Simulation summary

rhombohedral BaBiO3, -2% uniaxial strain along [0001] by HSE06 → theoretical E_gap 1.04 eV
Rb4AuH3 (Fmmm, orthorhombic) by SevenNet-0 (machine-learned potential) → cell volume per atom 33.9 Å³ per atom
CoRuCuAl2 (P4mm, tetragonal), +1.8% shear strain between [001] and [100] by WC → density of states within about 0.2 eV of the Fermi energy 0.713 states/eV per atom
CAsF5N2OTe2 (P21/c, monoclinic) by rVV10 → wavenumber of the lowest-lying optical phonon at the Brillouin zone centre (negative if imaginary) 11.32 1/cm